Computed values

We ran r2SCAN + spin-orbit coupling on C19H18O2 (space group Cc) and found that its SOC-corrected r2SCAN band gap is 3.24 eV.

We ran r2SCAN + spin-orbit coupling on Nb3CuBa4O12 (space group Im-3m) and found that its SOC-corrected r2SCAN band gap is 0.17 eV.

When Na12Cs2S7 (space group P-3) is calculated with r2SCAN + spin-orbit coupling, the SOC-corrected r2SCAN band gap is 2.49 eV.

We ran r2SCAN + spin-orbit coupling on C4H4N2S2 (space group P21/c) and found that its SOC-corrected r2SCAN band gap is 2.54 eV.